Calculated properties

At the r2SCAN+rVV10 level, a vacancy of S beside a vacancy of S across the layer in free-standing monolayer SnS (puckered) (remark: not checked against measurements) shows an E_f^0 referenced to α-sulfur of 4.14 eV, an energy of formation when neutral, tin-rich environment of 2.60 eV and an energy of formation when neutral, sulfur-rich environment of 4.14 eV.

According to scalar-relativistic MP2, an isolated pair of neutral Co and In atoms (lowest electronic state found, head-on collision, by centre-of-mass energy) (remark: not checked against measurements; less sure, as one determinant describes the pair poorly) has a distance of closest approach at 30 eV of 1.359 Å.

According to PBE0-D3(BJ)//ωB97X-D3(BJ), the gas-phase dissociative electron attachment e⁻ + WF2Cl2 → WFCl2 + F⁻ (remark: not checked against measurements) has a 0 K thermochemical limit for the reaction of 1.70 eV.

According to ωB97M-V//ωB97X-D3(BJ), gaseous Si(OH)3 (name: trihydroxosilicon) has a contribution of silicon 3s atomic orbitals to the molecular orbital that loses an electron on vertical ionization of 31 %, a contribution of oxygen 2p atomic orbitals to the molecular orbital that loses an electron on vertical ionization of 30 %, a contribution of silicon 3p atomic orbitals to the molecular orbital that loses an electron on vertical ionization of 29 %, a proportion of the orbital losing an electron on vertical ionization that is not described by the free atoms' occupied shells of 7 % and an RMS radius of the orbital vacated by vertical ionization of 1.6 Å.

According to r2SCAN + T-matrix and Boltzmann transport, interstitial B in beta-Si3N4 in P63/m (charge +1, no free-carrier scattering, 1e20 defects/cm³) (remark: this method missed its lab check on dopants that give free carriers; the defect's scattering is probably a little low; this method makes the pure crystal's conductivity far too high) has an in-plane (⊥ c) lattice thermal conductivity at room temperature of 81.2 W m⁻¹ K⁻¹ and a lattice contribution to the thermal conductivity in the c direction at room temperature of 166 W m⁻¹ K⁻¹.

At the r2SCAN on r2SCAN+rVV10 geometries level, the reaction Si-N + NH3 → Si-NH2 + H-N of one molecule with one Si-N bond in Si4O5N2 glass (at one 1.71 Å bond picked as typical, with the attacked Si bonded to 1 O and 3 N, and the leaving N to 3 Si at angles of 113° and 119° to the bond) (remark: barely checked against measurements; a learned potential made the glass; probably about 0.2 eV too low, to judge by coupled cluster on molecules; the attacked bond doesn't fully break) shows a transition state energy E_TS (referenced to the free gas and pristine glass) of 2.28 eV.

According to ωB97M-V//ωB97X-D3(BJ), the gas-phase dissociative electron attachment e⁻ + SiH3(Me-amd) → SiH2(Me-amd) + H⁻ (Me-amd: N,N'-dimethylacetamidinato) (remark: not checked against measurements) has a 0 K thermochemical limit for the reaction of 3.15 eV.

According to harmonic transition-state theory on optB88-vdW//rev-vdW-DF2, MoO(HCl)(NH)Cl2_ads → MoO(NH)Cl2_ads + HCl_ads on Mo2N(001) (β phase, Mo/N surface termination) (remark: the same calculation in rev-vdW-DF2 missed its lab check on barriers; only an estimate, as no saddle converged) has a log10(k_f/s⁻¹) at 200 °C of 10.5, a log10(k_f/s⁻¹) at 300 °C of 10.9 and a log10(k_f/s⁻¹) at 400 °C of 11.2.

At the ωB97M-V//ωB97X-D3(BJ) level, the gas-phase dissociative electron attachment e⁻ + c-C5HF7 → C5HF6⁻ (SMILES F[C]1C(F)=CC(F)(F)C1(F)F) + F (parent molecule: 1,3,3,4,4,5,5-heptafluorocyclopentene) (remark: not checked against measurements) shows a 0 K thermochemical limit for the reaction of 2.36 eV.

According to r2SCAN+rVV10, a t-Hf0.5Zr0.5O2 (110) slab in vacuum (P42/nmc, 6 cation layers) (indexed on a 3.6 × 3.6 × 5.2 Å cell, Hf and Zr in alternate planes, with 1 NH3 taken up on each face per 26 Å² cell) (remark: not checked against measurements; it may have no barrier to the lower form; sensitive to the arrangement of H; only metastable) has an abs. face-to-face vacuum-level offset of 0.00 eV and a change in ionization potential relative to the bare film (from the bulk VBM, averaged over both surfaces) of -1.46 eV.

At the ωB97X-D3(BJ) level, gaseous WOCl4(C2H4) (name: tetrachloro(ethylene)oxotungsten) shows a ZPE correction of 1.723 eV.

At the harmonic transition-state theory on r2SCAN+rVV10//rev-vdW-DF2 level, cyclo[C(O)CCCHCHCHCHCH](ads) → CCCHCHCHCHCHCO(ads) on Cu(111) (remark: the same calculation in rev-vdW-DF2 missed its lab check on barriers; a lower path, on which other bonds change too, may exist) shows a log10(k_f/s⁻¹) at 200 °C of -2.2, a log10(k_f/s⁻¹) at 300 °C of 0.5, a log10(k_f/s⁻¹) at 400 °C of 2.4 and a log10(k_−1/s⁻¹), reverse step, T = 300 °C of 0.7.

According to transition-state theory on r2SCAN+rVV10, the reaction Ru(EtCp)2 → Ru(EtCp)* + EtCp* (Ru(EtCp)2 = bis(ethylcyclopentadienyl)ruthenium) at a full inhibitor layer of acetic acid (bound by AcOH → C2H3O2* + ½ H2; 6.8 per nm²), less one molecule per cell, on pristine Co(0001) (1.47 nm² cell, gas at 10 Pa) (remark: not checked against measurements; from a constrained structure, not a true saddle; the final products' energy is unknown; the inhibitors move aside, over an unknown barrier; with estimated vibrations) has a log10 of the net rate per site in s⁻¹ at 150 °C, ignoring competing reactions of -48.3, a log10 of the net rate per site in s⁻¹ at 250 °C, ignoring competing reactions of -39.3 and a log10 of the net rate per site in s⁻¹ at 350 °C, ignoring competing reactions of -33.2.

At the r2SCAN level, an O atom (bonded to 1 In, 1 Ga and 1 Zn at 1.82 to 2.10 Å) in amorphous InGaZnO4 of low density (5.53 g/cm³) (defect-free, quenched sample 6) (remark: such values missed their lab check; a learned potential made the glass) shows a C_Q(¹⁷O) of 5.26 MHz and an asymmetry η_Q of the quadrupole coupling tensor of 0.80.

At the r2SCAN+rVV10 level, pseudomorphic Mg on W(100) shows an ε_∥ relative to fcc (100) at the same atomic volume (+ tensile, − compressive) of -0.2 %.

At the r2SCAN+rVV10 level, SiH2Cl2 adsorbed on Si0.5Ge0.5(100)-(2×1), with one Cl on each dimer atom (coverage 0.82 per nm², intact) (remark: not checked against measurements; one random arrangement of the alloy) shows an adsorbate binding energy E_b (more negative = stronger binding) of -0.24 eV.

At the HSE06 (relaxed in HSE06) level, an interstitial O2 molecule in amorphous In-Zn oxide (In:Zn = 1:2) (remark: a learned potential made the glass; not checked against measurements, and a related check on crystals missed) shows a site-to-site spread (1σ) in the 0/-2 transition level for sites next to voids of 0.11 eV, a site-to-site spread (1σ) in the 0/-1 transition level for sites next to voids of 0.16 eV and a site-to-site spread (1σ) in the -1/-2 transition level for sites next to voids of 0.29 eV.

At the PBEsol on r2SCAN+rVV10 geometries level, a shorted capacitor of polar (Pca21) Hf0.5Zr0.5O2 (001) between Zr-ended ZrB2(0001) electrodes (8 cation planes thick, ordered alloy, AlB2-type ZrB2 strained to fit the film, abrupt single-domain model, polarization counted from cubic fluorite) (remark: not checked against measurements; the film became distorted at an interface) shows an out-of-plane E-field in the film (negative if depolarizing) of -2.0 MV/cm.

At the r2SCAN level, a Zn atom (bonded to 4 O; 3.67 Å from the defect) at an O vacancy (charge 0; the missing O was bonded to 1 In and 3 Zn; nearest metals In at 1.6 Å, Zn at 1.8 Å, Zn at 2.3 Å, Zn at 2.4 Å and Ga at 3.6 Å) in amorphous 1:1:2 indium-gallium-zinc oxide (remark: not checked against measurements; a learned potential made the glass; with the core hole its sign may differ) shows an initial-state Zn 1s binding energy relative to the average for zinc in the defect-free film of -0.17 eV and an initial-state ΔBE(Zn 1s) vs. the same atom without the defect of 0.03 eV.

According to LAK on r2SCAN geometries, an O atom (bonded to 1 Ga and 3 Zn; 3.41 Å from the defect) at an O vacancy (charge +2; the missing O was bonded to 2 Ga and 1 Zn; nearest metals Ga at 1.9 Å, Ga at 2.0 Å, Zn at 2.2 Å, Zn at 3.1 Å and Ga at 3.2 Å) in amorphous Ga-Zn oxide (Ga:Zn = 1:1) (remark: such values missed their lab check; a learned potential made the glass) has a C_Q(¹⁷O) of 2.40 MHz.

At the PBE0-D3(BJ) level, gaseous GaCl3(C2H4) shows a central-atom-to-ligand Ga-Cl distance of 2.133 Å, a central-atom-to-ligand Ga-C distance of 2.570 Å, an intrinsic atomic orbital partial charge on the central gallium of 0.79 e and a Bader partial charge on the Ga centre of 1.61 e.

At the transition-state theory on rev-vdW-DF2//r2SCAN+rVV10 level, the reaction toluidine → C7H8N* + H* (by N-H scission; toluidine = p-toluidine) on bare Mo(110) (1.12 nm² cell, gas at 10 Pa) (remark: this method missed its lab check on sticking probabilities; with estimated vibrations) shows a log10 of the rate constant from the adsorbed state in s⁻¹ at 250 °C of 5.4.

According to r2SCAN, Hf0.5Zr0.5O2:Al (6.25 cat%) in the monoclinic P21/c phase with compensating V_O on 1.56% of sites (clamped to the polar phase's (111) plane at -1% biaxial strain, in its own lowest orientation, one quasi-random Hf15Zr15Al2O63 cell) (remark: not checked against measurements; the monoclinic phase is strongly distorted) has a pseudocubic short-axis length of 5.059 Å, an intermediate pseudocubic lattice parameter of 5.144 Å and a longest pseudocubic lattice parameter of 5.361 Å.

At the r2SCAN with HSE06 band edges level, Cl substituting for As in cubic aluminum arsenide (with the pure elements as reservoirs) (remark: not checked against measurements) shows a formation energy for E_F in the middle of the band gap of 0.94 eV and a q minimizing the formation energy E_f(q) at E_F = E_g/2 above the VBM of 2 e.